First-principles data

B2TeO6 (space group P-3, No. 147)
functional: r²SCAN
cell volume per atom: 11.0 Å3/atom